Computed values

DFT (PBEsol) gives CaRu2As2 (I4/mmm) a DOS near EF (about ±0.4 eV) of 0.350 states/eV per atom.